First-principles data

HSE06 (partly with r²SCAN force constants) + T-matrix predicts that a Hf atom occupying a C lattice site in 4H-silicon carbide (4H polytype, hexagonal (h) C site, neutral, Hf relaxed off the site, like an interstitial beside a vacancy) (remark: not checked against measurements; from a small supercell, whose images affect the defect strongly) has a resonance frequency for phonon scattering of 3.2 THz.